First-principles data

Q: What does HSE06 on r2SCAN geometries give for an In atom (bonded to 6 O; 2.71 Å from the defect) at interstitial H (charge -1; as a hydroxyl; nearest metals Zn at 2.4 Å, In at 2.6 Å, In at 2.7 Å, Ga at 2.9 Å and Zn at 2.9 Å) in non-crystalline In–Ga–Zn oxide with [In]:[Ga]:[Zn] = 1:1:2 (remark: such values missed their lab check, which had only other elements; a learned potential made the glass; it may ionize in a larger cell; metals trap two of the electrons, and in HSE06 such forms are almost never as stable as charge +1; includes a lasting rearrangement of the glass; the sign means little, as η is near 1)?
A: The ¹¹⁵In nuclear quadrupole coupling constant (C_Q) is -353 MHz.

Task: estimate the optB88-vdW//rev-vdW-DF2 result for the reaction CH3CHCHC* → CH2CHCHC* + H* on Si/Ti-terminated C54-TiSi2(131) (axes a < b < c) (remark: not checked against measurements).
Answer: reaction energy with each species adsorbed separately 0.15 eV

Task: estimate the HSE06 on r2SCAN geometries result for an In atom (bonded to 6 O; to 5 O without the defect; 2.59 Å from the defect) at interstitial H (charge -1; as a hydroxyl; nearest metals In at 2.5 Å, In at 2.6 Å, Ga at 2.6 Å, In at 2.6 Å and In at 2.8 Å) in non-crystalline In–Ga–Zn oxide with [In]:[Ga]:[Zn] = 3:2:1 (remark: such values missed their lab check, which had only other elements; a learned potential made the glass; it may ionize in a larger cell; metals trap two of the electrons, and in HSE06 such forms are almost never as stable as charge +1).
Answer: ¹¹⁵In nuclear quadrupole coupling constant (C_Q) 222 MHz

Q: What does ωB97M-V/C-PCM//B3LYP-D4 give for water-induced In–Sb bond scission in aqueous InCl2(H2O)-SbH2 (a molecular model of InSb) (3 further explicit waters, in pure water, hydrolysis) (remark: this method missed its lab check; includes the metal's uptake of water; the metal may hold too few waters)?
A: The ΔG(separated reactants → product complex) at 25 °C is 52.2 kJ mol⁻¹.

Q: What does ωB97M-V//ωB97X-D3(BJ) give for the reactant complex of the gas-phase protolysis RhF6 + HCl → RhClF5 + HF (quartet) (remark: not checked against measurements)?
A: The enthalpy at 298 K with respect to the infinitely separated reactants is -4.4 kJ mol⁻¹.

Task: estimate the PBEsol result for HfO2:Ce (Pca2₁, Ce on 12.5% of cation sites) ((111) film at 0% biaxial strain, one quasi-random Hf28Ce4O64 cell, uniform polarization reversal with oxygen crossing the cation planes, through Pbcm) (remark: the same calculation in r2SCAN+rVV10 missed its lab check; real films switch at far lower fields).
Answer: E_c,int from the path's maximum slope, forward direction 16.8 MV/cm and E_c (intrinsic, max. path slope, backward) 16.8 MV/cm

Q: What does r2SCAN molecular dynamics give for one impact of a neutral 25 eV Ne atom on pristine molybdenum (110) surface (incident along the normal, on a line that passes 0.87 Å from Mo at the top and 0.84 Å from Mo 2.1 Å below the top, slab at 0 K, at the moment of the greatest force on the projectile) (remark: one trajectory, not a mean)?
A: The total force on the impinging particle is 56.0 eV/Å, the projectile–Mo nearest-neighbor distance is 1.41 Å, the vertical distance of the projectile below the host's top atom (negative above it) is -0.97 Å and the instantaneous projectile kinetic energy is 7.20 eV.

Q: What does rev-vdW-DF2 give for the elementary step ZrI* → Zr* + I* over the Si-terminated (021) surface of ZrSi2 (cell axes c < a < b) (remark: this method puts whole depositions too far uphill)?
A: The reaction energy with each species adsorbed separately is 0.43 eV.

Task: estimate the PBEsol on rescaled r2SCAN geometries result for Br trapped at a vacancy of Si in Ti5Si3 (P63/mcm) (Br next to 9 Ti and 2 Si, including the vacancy's formation, Br taken from Br2 gas, removed Si referred to the pure element) (remark: not checked against measurements).
Answer: dissolution energy neglecting zero-point vibrations 1.61 eV and impurity solution energy after r2SCAN zero-point correction 1.63 eV

Task: estimate the r2SCAN on HSE06 geometries result for silicon substituting for zirconium adjacent to strontium substituting for zirconium in monoclinic zirconia (charge -1, spin 1/2, about C1 symmetry, nucleus: Zr with 7 O at 2.07 to 2.28 Å, 2.17 Å from the atom with the most spin) (remark: this charge is never the stable one; the sign means little, as η is near 1).
Answer: ⁹¹Zr quadrupole coupling constant C_Q 11.4 MHz

Task: estimate the r2SCAN+rVV10 result for a surface Hf atom (bonded to 4 O and 2 F, and to F of the adsorbate; 1.1 Å below the adsorbate-free surface's top heavy atom; one of 2 alike) beside reacted SiF4 (split into F3Si (on Hf and O) and F (on Hf)) on F-terminated monoclinic HfO2(001) (7.6 bridging F/nm²) (coverage 0.95 per nm²) (remark: one of several forms of this termination; the surface is metastable, as it has a lower form; other products may be lower).
Answer: shortest Hf–O bond 1.92 Å, longest Hf-O bond distance 2.22 Å, shortest Hf–F bond 2.09 Å, longest Hf-F bond distance 2.16 Å and Hf–F(ads) bond length 2.38 Å

Q: What does binary-encounter-Bethe (BEB) theory on G0W0 levels//ωB97X-D3(BJ) give for gaseous VO2Br (name: bromodioxovanadium) (remark: not checked against measurements)?
A: The maximum total EI cross section is 10.3 Å² and the electron energy at the ionization cross section maximum is 81 eV.

Q: What does r2SCAN+rVV10 give for the etch step (*O)2SiF2 + H(g) → (*O)SiHF2 + *O• (H• breaking the Si-O back bond, from the Si side) on F-terminated α-quartz SiO2(0001) (9.7 F/nm²) (1.44 nm² cell)?
A: The Δμ_z per cell (TS − initial surface, z pointing out of the surface) is -0.06 e Å and the shift in the cell's outward dipole moment in the adsorbed-product state, referenced to the surface before the step is 0.17 e Å.

Q: What does LDA give for magnesium-doped Hf0.5Zr0.5O2 in the polar Pca2_1 phase, Mg on 6.25% of cation sites with compensating V_O on 3.12% of O sites ((111) film at -2% biaxial strain, one quasi-random Hf15Zr15Mg2O62 cell, uniform polarization reversal through the tetragonal structure) (remark: the same calculation in r2SCAN+rVV10 missed its lab check; the tetragonal structure is distorted; real films switch at far lower fields)?
A: The E_c,int from the path's maximum slope, forward direction is 8.5 MV/cm and the E_c (intrinsic, max. path slope, backward) is 7.0 MV/cm.

Q: What does r2SCAN+rVV10//rev-vdW-DF2 give for the CH2CHCCH adsorbate on Rh(100) (remark: the same calculation in rev-vdW-DF2 missed its lab check on binding energies)?
A: The adsorption free energy in the harmonic approximation at 200 °C and 10 Pa is -3.21 eV, the adsorption free energy in the harmonic approximation at 300 °C and 10 Pa is -2.91 eV and the adsorption free energy in the harmonic approximation at 400 °C and 10 Pa is -2.61 eV.

Q: What does optB88-vdW//rev-vdW-DF2 give for the reaction cyclo[C(CH3)(NCH3)N(CH3)SiH2]* → SiH2C(CH3)(NCH3)2* on Ni/Si-terminated NiSi(010) (axes b < a < c) (remark: not checked against measurements; a bond is so stretched that an adsorbate may be little more than its pieces)?
A: The reaction energy with each species adsorbed separately is -0.77 eV.

Task: estimate the r2SCAN result for Zn at the (11-21)[1-100] symmetric tilt grain boundary in hcp Ru (1.19 solute atoms per nm²) (remark: this method missed its lab check).
Answer: solute segregation energy from its most stable site in bulk Ru to the most favourable segregation site (negative for exothermic segregation) -0.61 eV

Task: estimate the RPBE on rescaled r2SCAN geometries result for C at a vacancy trap on the Zr sublattice of hexagonal zirconium diboride (P6/mmm, hexagonal) (C next to 3 B, host B displaced off the lattice sites, including the vacancy's formation, C taken from CH4 with release of H2, removed Zr referred to the pure element) (remark: not checked against measurements).
Answer: dissolution energy neglecting zero-point vibrations 9.63 eV and impurity solution energy after r2SCAN zero-point correction 9.09 eV

Q: What does HISS give for interstitial Si near the interface of SiO2 on Si(001) (model 3) (5.4 Å into the Si from interface 1, bonded to 4 Si at charge +2, bonded to 4 Si at charge -1) (remark: one site in one model; the defect moves or rebonds away from this site; its depth differs with its charge; the same calculation in HSE06 missed its lab check)?
A: The thermodynamic transition level ε(+2/0) relative to the Si valence band maximum is 0.70 eV.

Task: estimate the r2SCAN+rVV10 result for the reaction Nb-O + HF → Nb-F + H-O of one molecule with one Nb-O bond in non-crystalline Nb2O5 (at one 1.9 Å bond picked as typical, with the attacked Nb bonded to 6 O, and the leaving O to 3 Nb at angles of 106° and 131° to the bond) (remark: not checked against measurements; a learned potential made the glass; other bonds change too; the search is unsure in glasses with a metal).
Answer: energy of the pre-reaction complex relative to the gas-phase molecule and the bare glass -0.50 eV

Q: What does rev-vdW-DF2 give for an ordered monolayer of the aminosilane C10H17NSi (O-H* + R-SiMe2(NMe2) → O-SiMe2R* + HNMe2, R = phenyl) on Si(111), with one OH on each top Si atom (2.61 molecules per nm², 2 per cell) (remark: this kind of calculation missed its lab check; such changes were mostly too negative)?
A: The coating-induced work function change Δφ from the vacuum level shift under flat-band conditions is -0.11 eV.

Q: What does r2SCAN+rVV10//rev-vdW-DF2 give for CC(O)CHC(CF2)O adsorbed on Al/Cu-terminated θ-CuAl2(101) (remark: the same calculation in rev-vdW-DF2 missed its lab check)?
A: The energy of formation from CH4(g), H2O(g), HF(g) and H2(g) is 8.12 eV.

Task: estimate the r2SCAN result for Mg/Nb co-substituted Pca2₁ ZrO2 (Mg on 3.12% of cation sites, Nb on 6.25% of cation sites) (stress-free, one quasi-random Zr29Nb2MgO64 cell, uniform polarization reversal through the tetragonal structure) (remark: not checked against measurements).
Answer: ferroelectric switching barrier 32.4 meV per formula unit, end-point energy difference of the switching path (final minus initial) at fixed dopant arrangement -0.5 meV per formula unit and P_s = ΔP/2 along the c axis 51.1 μC/cm²

Q: What does HSE06 on r2SCAN geometries give for an O atom (bonded to 3 In; 3.77 Å from the defect) at interstitial H (charge -1; as H on metal; nearest metals In at 1.8 Å, Zn at 2.2 Å, In at 2.8 Å, In at 3.2 Å and In at 3.2 Å) in amorphous In-Ga-Zn oxide (In:Ga:Zn = 10:1:1) (remark: such values missed their lab check; a learned potential made the glass; usually not the lowest form at this charge; includes a lasting rearrangement of the glass)?
A: The ¹⁷O QCC (C_Q) is 4.66 MHz.